Na4Ti5O12 in No. 147 | r2SCAN+rVV10 | compression modulus 151 GPa